Computed values

clean (10-10) surface of ruthenium, surface Ru atom (bonded to 8 Ru; level with the surface's top heavy atom; one of 8 alike); r²SCAN+rVV10; d$_{min}$(Ru–Ru): 2.59 Å; longest Ru–Ru bond length: 2.70 Å